* ReFeSi (space group Cmcm): r²SCAN ΔEf -0.17 eV per atom
* Cs2NiPdF6 (space group Fm-3m, No. 225): r²SCAN+U ΔEf -2.37 eV per atom
* AsHF6 (space group P1, No. 1): r²SCAN+D4 ΔEf -2.10 eV per atom
* CsAs4O6F (space group Pm, No. 6): rev-vdW-DF2 ΔEf -1.43 eV per atom
* Sr6Ni2O9 (space group I4/m): r²SCAN+U ΔEf -2.42 eV per atom
* Sc2ZrAs2Se2 (space group P2_1/m, No. 11): r²SCAN ΔEf -1.58 eV per atom
* LiZrPS (space group R3m, No. 160): r²SCAN ΔEf -1.43 eV per atom
* CaFe2Se4 (space group Cmmm): r²SCAN ΔEf -0.86 eV per atom